Calculated properties

Task: estimate the r2SCAN, of the electrons alone, at long wavelengths result for Cs$_3$Sb$_2$I$_9$ (#160).
Answer: refractive index 2.159 and birefringence 0.031

Q: What does r²SCAN give for Li$_2$CaSiO$_4$ (#121)?
A: The static permittivity is 9.2.

Q: What does r2SCAN, of the electrons alone give for NaLaO$_2$ (#166)?
A: The refractive index is 1.896 and the birefringence is 0.235.

As measured, MoO3 (α, orthorhombic) has a band gap of 3.0 eV (bulk, approximate value).
Q: What does HSE give for cubic MoO$_3$?
A: The calculated band gap is 0.84 eV.

Q: What does r2SCAN+rVV10 give for Th$_2$AsON (#156)?
A: The density is 9.56 g/cm³ and the cohesive energy is 7.26 eV/atom.

Q: What does r2SCAN+rVV10 give for NaGeNSe (Pca21)?
A: The calculated Kane energy of the transition across the least direct gap is 0.53 eV.

Task: estimate the r²SCAN result for GaAl$_4$As$_5$ (#44).
Answer: electronic permittivity by r2SCAN 8.74

Task: estimate the r²SCAN result for SrPb$_3$O$_6$ (#146).
Answer: energy of formation -1.49 eV per atom